compound; symmetry; system; theory; result
tetragonal Ir₄Pt₅; I4/mmm, No. 139; neutral V_Pt center (next to 4 Ir and 8 Pt), 27-atom host supercell, Ir-rich regime; PET-MAD-S 1.6 (machine-learned potential); formation energy E_f 1.22 eV
orthorhombic Hf₅C₄N; Immm, No. 71; -; GGA-PBEsol; elastic Debye temperature θD 562.9 K
tetragonal VPd₂Zn; P4/mmm, No. 123; -; r²SCAN; average volume per atom 13.9 Å³ per atom
tetragonal Sc₂RhPd; P4/mmm, No. 123; (110) facet, 11.3 Å thick film; HSE06; computed E_gap 0.00 eV
RbK2I3; P-3m1; (10-10) surface, 13.1 Å film; GGA-PBEsol; conduction band minimum below the vacuum level 2.02 eV
scheelite-type ZrGeO₄; -; Si_Ge center, with 10% silicon; HSE06; "computed largest energy gap near the Fermi level 5.784 eV; computed occupied-unoccupied gap 5.784 eV"
orthorhombic LaY₂RhPd₂Sn₃; Amm2, No. 38; -; GAM; density of states N(E) averaged over approximately EF ± 0.2 eV 0.651 states/eV per atom
tetragonal Ta₅Mo₄Fe; P4/mmm, No. 123; neutral Ta_Fe center, relative to the pure elements, supercell of 40 atoms; SevenNet-0 (machine-learned potential); formation energy E_f 0.75 eV